Calculated properties

With r2SCAN meta-GGA, we obtain for an O atom (bonded to 2 Ga and 1 Zn; 2.62 Å from the defect) at interstitial H (charge -1; as H on metal; nearest metals Ga at 1.8 Å, Zn at 1.8 Å, Zn at 2.8 Å, In at 2.9 Å and Ga at 3.1 Å) in non-crystalline In–Ga–Zn oxide with [In]:[Ga]:[Zn] = 1:3:2 (remark: such values missed their lab check; a learned potential made the glass; usually not the lowest form at this charge) a C_Q(¹⁷O) of 4.71 MHz and a quadrupolar asymmetry of 0.43. With ωB97M-V/C-PCM//B3LYP-D4, we obtain for Ge-H bond cleavage in Ge(GeH3)(SiH3)2-H (SiGe cluster model) by aqueous OH⁻ (adduct-free direct pathway, 1 M etchant, 3 added explicit waters) (remark: this method missed its lab check) a reactant-complex free energy at 25 °C, referenced to the free reactants of 44.7 kJ/mol, a ΔG(separated reactants → TS) at 25 °C for Ge–H rupture accompanied by Ge–O formation and H transfer of 142.1 kJ/mol and a Gibbs free energy change from the separated reactants to the product complex at 25 °C of 27.3 kJ/mol. Calculations on a Si vacancy near the interface of Si2N2O on Si(001) (9.0 Å into the Si from interface 2, at a site bonded to 4 Si) with r2SCAN meta-GGA (remark: one site in one model; a nearby site is lower; a lower state of another sort isn't counted; the defect moves or rebonds away from this site; a broken-symmetry spin state; the same calculation in HSE06 missed its lab check) yield an effective correlation energy U for defect charge q = 0 of 0.44 eV. Calculations on the reaction Ru(Me-amd)2(CO)2* → Ru(Me-amd)2(CO)* + CO* on Ru(0001) precovered with 10.1 H per nm² (1.59 nm² cell, Me-amd: N,N'-dimethylacetamidinate) with rev-vdW-DF2 (remark: this method missed its lab check on clean surfaces' barriers; the search may have missed a lower arrangement of the layer; the clean surface was searched harder than the layer) yield a ΔETS relative to the clean surface (gas-phase reference for both) of 1.24 eV.